Calculations on Sn$_2$Zn$_3$Pt$_3$ [Pm, no. 6] ([010]–[100] shear strain: +1.2%) with GGA-PBEsol yield a density of states N(E) averaged over approximately E$_F$ ± 0.2 eV of 0.323 states/eV per atom, a strain energy per atom of 0.401 meV/atom and a stress in shear of 0.637 GPa.